Nitrogen substituting for selenium (N_Se) in cubic Cd₄Te₃Se (P-43m) was studied in HSE06, where its (0/−) acceptor level above the valence band equals 0.08 eV and its (0/−) acceptor level below the conduction band equals 1.36 eV.
Cu at infinite dilution in rhombohedral Sb₄Te₃ (R-3m) was studied in r2SCAN+rVV10 (remark: it replaces Sb; with a chemical potential of 0.0 eV for the replaced atom), where its dissolution energy from the elemental solute equals 0.14 eV.
Fluorine substituting for selenium (F_Se) in monoclinic GeSiSe₃ (C2/m) (4i site at (0.31, 0, 0.12)) was studied in HSE06, where its (+/0) donor level above the valence band equals 0.76 eV, its (+/0) donor level below the conduction band equals 0.78 eV, its (0/−) acceptor level above the valence band equals 0.79 eV and its (0/−) acceptor level below the conduction band equals 0.75 eV.
Within r2SCAN, the (101) surface of BaAl4 (I4/mmm) (ending in Ba over Al) is found to have a work function φ of 1.78 eV.
Within r2SCAN+rVV10 with HSE06 band edges, antimony substituting for tin (Sb_Sn) in monoclinic SrSn₂Cl₆·5H₂O (C2/c) (Δμ from equilibrium with the host's decomposition products) is found to have a formation energy (EF = Eg/2) of 1.01 eV.
Within HSE06, tetragonal Ag₂PdF₆ (101) (P4₂/mnm) (AgF termination above F, from the bulk band edges) is found to have an ionization energy of 7.62 eV.
Within HSE06, Zn on Ge's site in Ag2ZnGeSe4 (I-4) (remark: further charges may be stable) is found to have a (−/2−) double acceptor level above the valence band of 0.65 eV and a (−/2−) double acceptor level below the conduction band of 0.60 eV.
O vacancy in AuOF (R-3) was studied in HSE06 (remark: further charges may be stable), where its (0/−) acceptor level above the valence band equals 2.77 eV and its (0/−) acceptor level below the conduction band equals 0.46 eV.